Simulation summary

r2SCAN run on Hf5TiC6 in P4/mmm finished: rigidity modulus = 193 GPa, E-modulus = 459 GPa
r2SCAN run on RbNaLiTlF6 in P2_1/c finished: crystal density = 4.86 g/cm^3, energy relative to the most stable decomposition products = 62 meV/atom, E_coh = 3.70 eV atom⁻¹
the study of a defect in DD-RSH-CAM (with r2SCAN's lattice and size correction) run on ZnInF3 in Pm-3m, H_i finished: Hi donor transition level below the CBM, calculated with DD-RSH-CAM = 1.50 eV, defect acceptor level above the VBM (DD-RSH-CAM) = 3.04 eV, distance of the deepest charge transition level from the closer band edge, calculated with DD-RSH-CAM = 1.50 eV, formation energy of interstitial H⁺ with the Fermi level at the valence band maximum (DD-RSH-CAM, H2 gas reference) = -1.04 eV
r2SCAN+rVV10 run on K2WO3 in Immm finished: volume per atom = 15.6 Å³ per atom
r2SCAN+rVV10 run on HgSc2SnS6(1 1 2) surface in I4_1/amd finished: E_vac − E_VBM = 6.25 eV
r2SCAN+rVV10 run on zinc tin phosphide in R3m finished: rigidity modulus = 41 GPa, E-modulus = 104 GPa
r2SCAN+rVV10 run on Na4Sn3GeP4 in R3m, (0001) surface finished: surface energy σ = 0.53 J/m^2
r2SCAN run on Y3Ge8 in Immm finished: crystal density = 6.16 g/cm^3, energy relative to the most stable decomposition products = 71 meV/atom, E_coh = 4.44 eV atom⁻¹, Fermi-level density of states = 0.29 per eV per atom
r2SCAN run on HgZn3S4 in I-42m finished: total magnetic moment per atom = 0.00 Bohr magnetons per atom
RPBE run on WMoNi2P4 in Pmmn, slab: large (remark: −0.69 eV on another face) finished: RPBE ΔE_ads(*O) = -0.33 eV
r2SCAN run on Pd9Te8 in Fm-3m finished: crystal density = 7.93 g/cm^3, energy relative to the most stable decomposition products = 101 meV/atom, E_coh = 3.52 eV atom⁻¹, Fermi-level density of states = 0.88 per eV per atom
r2SCAN+rVV10 run on Re3InAs5Te in Fmm2 finished: total magnetic moment per atom = 0.00 Bohr magnetons per atom
r2SCAN run on Pd4GaAl4 in R-3m finished: ΔEf = -0.79 eV atom⁻¹
HSE06 run on Y6IrO12 in R-3 finished: calculated bandgap energy = 2.20 eV
r2SCAN run on Co3Ga2Sb in P4/nmm finished: crystal density = 7.98 g/cm^3, energy relative to the most stable decomposition products = 172 meV/atom, E_coh = 3.72 eV atom⁻¹, Fermi-level density of states = 0.46 per eV per atom
r2SCAN run on Ni5Al4As2 in P-3m1 finished: volume per atom = 14.1 Å³ per atom